First-principles data

crystal	space group	theory	remark	θ_D from the mean sound velocity [K]
Ge₃N₂O₃	No. 63	DFT (PBEsol)	-	606.3
Pb₂CuP₃	No. 44	DFT (PBEsol)	-	228.6
CuK₅O₂Te	No. 123	DFT (PBEsol)	doubtful: two programs disagree under PBEsol	222.2
BiAlO2S	P4mm	DFT (PBEsol)	-	387.2